First-principles data

MgCdZn2Te4 (P-42m) by GGA-PBEsol -> elastic Debye temperature 192.2 K
trigonal B₃AlP₂Sb₂ (P3m1) by r2SCAN+SOC (remark: doubtful: the gap is so narrow that the bands may be crossed or inverted) -> calculated smallest direct gap 0.347 eV
LiAgS (Cmme) by HSE -> volume 19.4 Å³/atom
tetragonal CsMg₄PAs₂ (P4/mmm), +2% equibiaxial strain in (100) by DD-PBE0 -> calculated smallest direct gap 2.236 eV
Ta4Pd (Fmmm) by GGA-PBEsol -> bulk modulus 211 GPa
rhombohedral Gd₂Ru₃Pt (R-3m) by GGA-PBEsol -> formation energy -0.49 eV/atom
trigonal ZrNbCSn (P-3m1) by r²SCAN -> volume 17.0 Å³/atom
NiAuSn2 (P-3m1) by OFR2 -> volume 19.2 Å³/atom
orthorhombic ScIn₂Ga₂N₅ (Imm2) by PET-MAD-S 1.6+D3(BJ) (machine-learned potential) -> formation energy -0.68 eV/atom
tetragonal Ga₄As₂BiP (I-4), +1.6% equibiaxial strain in (110) by AM05 -> energy relative to the unstrained cell 4.950 meV/atom, mean in-plane stress, positive in tension 1.979 GPa
monoclinic lead metaantimonate (C2/m) by MACE-MPA-0 (machine-learned potential) (remark: without LO-TO splitting) -> highest zone-center phonon frequency 709 cm-1
tetragonal BaCuSn (P4/nmm), in the CaCuSn lattice by r²SCAN (remark: doubtful) -> density of states within about 0.2 eV of the Fermi level 0.465 states/eV per atom